With DFT-r2SCAN, we obtain for CdAg2GeTe2Se2 (C2) (under biaxial strain of +1.5% in the (100) plane, other dimensions fixed) a mean distance to the nearest neighbour of 2.572 Å, a shortest distance from Ag to its first shell of neighbours of 2.665 Å and a longest distance from Ag to its first shell of neighbours of 2.798 Å. Calculations on PtPdBr6 (R-3) (lattice fixed to that of NiPtBr6) with DFT-r2SCAN yield a mean distance to the nearest neighbour of 2.523 Å and a mean distance from the Pd site to its 6 nearest neighbours of 2.582 Å. With DFT-PBEsol, we obtain for K2HgSnTe4 (I-42m) (on the lattice of Rb2HgSnTe4) a mean distance to the nearest neighbour of 3.026 Å and a mean distance from the K site to its 10 nearest neighbours of 3.710 Å. Calculations on CsCl-type iron monosilicide (under biaxial strain of +3% in the (001) plane, other dimensions fixed) with DFT-r2SCAN yield a mean distance to the nearest neighbour of 2.409 Å, a shortest distance from Si to its first shell of neighbours of 2.409 Å and a longest distance from Si to its first shell of neighbours of 2.409 Å. Calculations on Al2ZnAu3 (P4/mmm) (lattice fixed to that of Ni3ZnAl2) with DFT-r2SCAN yield a mean distance to the nearest neighbour of 2.465 Å and a mean distance from the Au site to its 8 nearest neighbours of 2.476 Å. Calculations on kesterite ZnAg2SiS4 (lattice fixed to that of Ag2ZnGeS4) with DFT-r2SCAN yield a mean distance to the nearest neighbour of 2.288 Å and a mean distance from the Si site to its 4 nearest neighbours of 2.150 Å. Calculations on NbHfGe2 (Imm2) (lattice fixed to that of HfMoGe2) with DFT-r2SCAN yield a mean distance to the nearest neighbour of 2.598 Å and a mean distance from the Nb site to its 6 nearest neighbours of 2.602 Å. Calculations on As3PTe6 (Pm) with r2SCAN+D3(BJ) (remark: doubtful: the cells may differ in a second way, such as a distortion that only some of them made, so their differences needn't come from the stated change) yield a mean distance to the nearest neighbour of 2.687 Å, a mean distance from As to its 6 nearest neighbours of 2.917 Å and a mean distance from P to its 6 nearest neighbours of 2.873 Å. Calculations on Sn4GaZnRh6 (P6/mmm) (lattice fixed to that of Co6ZnGaSn4) with DFT-PBEsol yield a mean distance to the nearest neighbour of 2.551 Å and a mean distance from the Rh site to its 10 nearest neighbours of 2.553 Å. With DFT-PBEsol, we obtain for NiNa2O2 (R-3m) (lattice fixed to that of Ag2NiO2) a mean distance to the nearest neighbour of 2.062 Å and a mean distance from the Na site to its 12 nearest neighbours of 2.743 Å. With DFT-r2SCAN, we obtain for AuLaBaO4 (I4mm) (lattice fixed to that of BaLaCuO4) a mean distance to the nearest neighbour of 2.129 Å and a mean distance from the Au site to its 6 nearest neighbours of 2.087 Å. Calculations on CaPbTe2 (P4/mmm) (on the lattice of CaSnTe2) with DFT-HSE06 yield a mean distance to the nearest neighbour of 3.187 Å and a mean distance from the Pb site to its 6 nearest neighbours of 3.189 Å. Calculations on AcCsSe2 (P63/mmc) (lattice fixed to that of CsAcS2) with DFT-r2SCAN yield a mean distance to the nearest neighbour of 3.187 Å and a mean distance from the Se site to its 3 nearest neighbours of 3.077 Å. With DFT-r2SCAN, we obtain for MoTi3N4 (P-6m2) (lattice fixed to that of W3MoN4) a mean distance to the nearest neighbour of 2.176 Å and a mean distance from the Ti site to its 6 nearest neighbours of 2.187 Å. Calculations on Cu2LuLaO2Se2 (P4mm) ([100] axis strained by -2.4%, remaining dimensions unchanged) with DFT-r2SCAN yield a mean distance to the nearest neighbour of 2.354 Å, a shortest distance from Se to its first shell of neighbours of 2.470 Å and a longest distance from Se to its first shell of neighbours of 2.502 Å. Calculations on Sc2PbSnO6 (R3) (+3% biaxial strain in the (0001) plane, other dimensions held) with DFT-HSE06 yield a mean distance to the nearest neighbour of 2.130 Å, a shortest distance from Sn to its first shell of neighbours of 2.103 Å and a longest distance from Sn to its first shell of neighbours of 2.133 Å. Calculations on Al2Pt3Mo (P4/mmm) (lattice fixed to that of MoRh3Al2) with DFT-r2SCAN yield a mean distance to the nearest neighbour of 2.585 Å and a mean distance from the Pt site to its first shell of neighbours of 2.745 Å. With DFT-HSE06, we obtain for Cd3Zn2Se3STe (Cm) (+2% uniaxial strain along [010], other dimensions held) a mean distance to the nearest neighbour of 2.529 Å, a shortest distance from Cd to its first shell of neighbours of 2.571 Å and a longest distance from Cd to its first shell of neighbours of 2.821 Å. Calculations on MoTi3Si2 (Fmm2) ([010] axis strained by +2%, remaining dimensions unchanged) with DFT-r2SCAN yield a mean distance to the nearest neighbour of 2.564 Å, a shortest distance from Ti to its first shell of neighbours of 2.607 Å and a longest distance from Ti to its first shell of neighbours of 3.295 Å. Calculations on Ni2LaAs2 (I4/mmm) (under biaxial strain of +1.5% in the (001) plane, other dimensions fixed) with DFT-r2SCAN yield a mean distance to the nearest neighbour of 2.555 Å, a shortest distance from Ni to its first shell of neighbours of 2.374 Å and a longest distance from Ni to its first shell of neighbours of 2.374 Å. Calculations on AlSc2LaN4 (Pmmm) (lattice fixed to that of YSc2AlN4) with DFT-r2SCAN yield a mean distance to the nearest neighbour of 2.149 Å and a mean distance from the La site to its 6 nearest neighbours of 2.397 Å. With DFT-r2SCAN, we obtain for YKFr2I6 (Fm-3m) (lattice fixed to that of Fr2KYBr6) a mean distance to the nearest neighbour of 3.157 Å and a mean distance from the I site to its 2 nearest neighbours of 2.951 Å. Calculations on ZnAuTiMg (F-43m) (lattice fixed to that of MgZrAuZn) with DFT-r2SCAN yield a mean distance to the nearest neighbour of 2.865 Å and a mean distance from the Ti site to its 8 nearest neighbours of 2.865 Å. Calculations on Bi12SnO20 (I23) (-3.6% uniaxial strain along [111], other dimensions held) with DFT-r2SCAN yield a mean distance to the nearest neighbour of 2.078 Å, a shortest distance from O to its first shell of neighbours of 1.954 Å and a longest distance from O to its first shell of neighbours of 2.246 Å. With DFT-r2SCAN, we obtain for ZnGaScO4 (R3m) (under biaxial strain of +1.5% in the (0001) plane, other dimensions fixed) a mean distance to the nearest neighbour of 1.981 Å, a shortest distance from Zn to its first shell of neighbours of 1.973 Å and a longest distance from Zn to its first shell of neighbours of 2.010 Å. Calculations on BiTaO5 (C2/c) (lattice fixed to that of VBiO5) with DFT-r2SCAN yield a mean distance to the nearest neighbour of 1.897 Å and a mean distance from the Ta site to its 4 nearest neighbours of 1.837 Å. With DFT-r2SCAN, we obtain for Nb2W3Al (R-3m) (on the lattice of Nb2V3Al) a mean distance to the nearest neighbour of 2.624 Å and a mean distance from the W site to its 6 nearest neighbours of 2.504 Å. With DFT-r2SCAN, we obtain for AlInHf4 (P-6m2) (lattice fixed to that of Sc4InAl) a mean distance to the nearest neighbour of 2.912 Å and a mean distance from the Hf site to its first shell of neighbours of 3.192 Å. Calculations on SbO2 (C2/c) (on the lattice of BiO2) with DFT-r2SCAN yield a mean distance to the nearest neighbour of 2.019 Å and a mean distance from the Sb site to its first shell of neighbours of 2.086 Å. With DFT-r2SCAN, we obtain for ZnRh2Hf (Pmmm) (lattice fixed to that of TaRh2Zn) a mean distance to the nearest neighbour of 2.664 Å and a mean distance from the Hf site to its 12 nearest neighbours of 2.788 Å. With DFT-HSE06, we obtain for Cs4RbCuO2Te (P4/mmm) (+1.12% shear strain between [110] and [001]) a mean distance to the nearest neighbour of 2.689 Å, a shortest distance from Cu to its first shell of neighbours of 1.799 Å and a longest distance from Cu to its first shell of neighbours of 1.799 Å. Calculations on Sn2VNb3 (Amm2) (lattice fixed to that of HfNb3Sn2) with DFT-r2SCAN yield a mean distance to the nearest neighbour of 2.898 Å and a mean distance from the V site to its 14 nearest neighbours of 3.150 Å.